Computed values

formula  case  functional  remark  adsorption energy difference from the bare surface (positive if weaker) [eV]
SiH3CH3 adsorbed on Si-terminated IrSi(011) (axes b < a < c) precovered with 8.9 CH3 per nm²  slab cell with a surface area of 1.57 nm²  r²SCAN+rVV10//rev-vdW-DF2  the same calculation in rev-vdW-DF2 missed its lab check on clean surfaces; the layer rearranges into a lower form than its reference; it may split as it lands  0.22